Calculated properties

Crystal; Case; Method; Remark; Result
one K interstitial in hydrogenated amorphous silicon carbide, a-SiC:H, at 42% H; q = +1, cell-to-cell mean; DFT (r2SCAN); the glass is a bond-switching model; "N↑ − N↓ at the saddle point of migration 0 Bohr magnetons; closest-atom distance from K in the transition-state configuration for migration 2.11 Å; distortion energy of the amorphous matrix at the saddle point for migration 0.82 eV"
an O vacancy near the interface of HfO2/SiO2 on Si(001); 0.5 Å into the amorphous SiO2 from interface 2, the first interface of SiO2 with HfO2, at a site bonded to 2 Hf + 1 Si; hybrid DFT (HSE06); one site in one model; "net spin polarization N↑ − N↓ in charge state 0 0.00 Bohr magnetons; smallest Si-Hf spacing across the vacancy for defect charge 0 2.75 Å"
an N vacancy near the interface of Si3N4 on the polar faces of Al0.25Ga0.75N; 4.0 Å into the amorphous Si3N4 from interface 2, the N face, (000-1), of Al0.25Ga0.75N against Si3N4, at a site bonded to 3 Si; hybrid DFT (HSE06); one site in one model; "net spin polarization N↑ − N↓ in charge state +1 0.00 Bohr magnetons; shortest distance between Si atoms on opposite sides of the vacancy, charge state +1 2.58 Å"
an extra Na atom in amorphous SiOₓ with x = 1.75; charge +1, mean over cells; DFT (r2SCAN); the glass is a bond-switching model; "net spin moment at the initial site of the migration path 0 Bohr magnetons; first-neighbor distance of Na at the starting point of the migration path 2.35 Å; glass strain energy at the initial minimum of the migration path 0.35 eV"
tantalum atom replacing tungsten next to a missing selenium atom in a free-standing 2H-WSe2 monolayer; -; hybrid DFT (HSE06); such sites, shapes and spins missed their lab check; "net magnetic moment from spin at q = -1 0.0 Bohr magnetons; d(Ta–Se) to the nearest neighbour at q = -1 2.55 Å; Bader charge of the Ta atom in charge state -1 1.52 e"
W_In + H near the interface of amorphous Al2O3 on amorphous In3GaZn2O8; in the amorphous In3GaZn2O8, 0.3 Å away from interface 1; hybrid DFT (HSE06); one site in one model; net spin polarization N↑ − N↓ in charge state +4 0.00 Bohr magnetons
vacant O site near the boundary between non-crystalline HfO2 and non-crystalline InGaZnO4; d = 2.0 Å from interface 2 into a-InGaZnO4, first shell 2 Ga / 1 In / 1 Zn; hybrid DFT (HSE06); one site in one model; "net spin polarization N↑ − N↓ in charge state +2 0.00 Bohr magnetons; shortest distance between Ga atoms on opposite sides of the vacancy, charge state +2 3.37 Å"
O vacancy plus 2 extra H atoms near the interface between (001)-oriented bixbyite In2O3 and an amorphous Al2O3 overlayer; in the amorphous Al2O3, 0.1 Å away from interface 1; hybrid DFT (HSE06); "one site in one model; the passivant doesn't stay bonded at the defect; the defect moves or rebonds away from this site"; net spin polarization N↑ − N↓ in charge state +4 0.00 Bohr magnetons
interstitial H near the interface of amorphous SiO2 on amorphous InGaZnO4 (model 2); 0.1 Å into the amorphous InGaZnO4 from interface 1, bonded to 1 O at charge +1, bonded to 1 In + 1 Zn at charge -1; hybrid DFT (HSE06); one site in one model; "net spin polarization N↑ − N↓ in charge state -1 0.00 Bohr magnetons; H–In bond length, the shortest bond of the H atom, in charge state -1 1.763 Å; partial charge of the hydrogen atom from intrinsic atomic orbitals, charge state -1 -0.32 e"
Si2N• center near the Si3N4/Si(111) interface; in the amorphous Si3N4, 3.1 Å away from interface 2; hybrid DFT (HSE06); one site in one model; "net spin polarization N↑ − N↓ in charge state 0 1 Bohr magnetons; N–Si bond length, the shortest bond of the N atom, in charge state 0 1.727 Å; partial charge of the nitrogen atom from intrinsic atomic orbitals, charge state 0 -0.82 e; Hirshfeld spin population of the most spin-polarized atom, N, charge state 0 0.71 Bohr magnetons"
Nb on Mo's site beside N on S's site in free-standing monolayer 2H-MoS2; -; hybrid DFT (HSE06); such sites, shapes and spins missed their lab check; "net magnetic moment from spin at q = +1 1 Bohr magnetons; d(Nb–N) to the nearest neighbour at q = +1 1.97 Å; Bader charge of the Nb atom in charge state +1 1.86 e; d(N–Nb) to the nearest neighbour at q = +1 1.97 Å; Bader charge of the N atom in charge state +1 -1.18 e; net magnetic moment from spin at q = 0 0.0 Bohr magnetons"
a regular Si-Si bond near the interface of SiO2 on Si(001) under 1.5% biaxial tension; 1.5 Å into the Si from interface 1, at a site bonded to 1 O + 3 Si; hybrid DFT (HSE06); one site in one model; "net spin polarization N↑ − N↓ in charge state 0 0.00 Bohr magnetons; shortest distance between Si atoms on opposite sides of the vacancy, charge state 0 2.33 Å"
C in place of Si close to the boundary between the SiO2 film and the 4H-SiC(1-100) substrate; 1.1 Å into the 4H-SiC from interface 1, at a site bonded to 3 C + 1 O; hybrid DFT (HSE06); one site in one model; "net spin polarization N↑ − N↓ in charge state +1 1 Bohr magnetons; C–O bond length, the shortest bond of the C atom, in charge state +1 1.31 Å; partial charge of the carbon atom from intrinsic atomic orbitals, charge state +1 0.40 e; Hirshfeld spin population of the most spin-polarized atom, C, charge state +1 0.55 Bohr magnetons"
interstitial H near the interface of HfO2/SiO2 on Si0.75Ge0.25(001) strained to Si; 0.4 Å into the Si0.75Ge0.25 from interface 4, the lower (001) face of Si0.75Ge0.25 against SiO2, bonded to 2 Si at charge +1, bonded to 1 Si at charge -1; hybrid DFT (HSE06); one site in one model; "net spin polarization N↑ − N↓ in charge state -1 0.00 Bohr magnetons; H–Si bond length, the shortest bond of the H atom, in charge state -1 1.547 Å; partial charge of the hydrogen atom from intrinsic atomic orbitals, charge state -1 -0.23 e"
vacant O site near the boundary between non-crystalline Al2O3 and non-crystalline SiO2; 0.1 Å from interface 2 in a-SiO2, coordinated by 1 Al and 1 Si; hybrid DFT (HSE06); one site in one model; "net spin polarization N↑ − N↓ in charge state 0 0.00 Bohr magnetons; smallest Si-Al spacing across the vacancy for defect charge 0 2.55 Å"
near-interface trivalent silicon (two N back bonds, one O back bond), Si4O5N2 on Si(001); in the amorphous Si4O5N2, 1.9 Å away from interface 1; hybrid DFT (HSE06); one site in one model; "net spin polarization N↑ − N↓ in charge state 0 1 Bohr magnetons; Si–O bond length, the shortest bond of the Si atom, in charge state 0 1.629 Å; partial charge of the silicon atom from intrinsic atomic orbitals, charge state 0 1.22 e; Hirshfeld spin population of the most spin-polarized atom, Si, charge state 0 0.62 Bohr magnetons"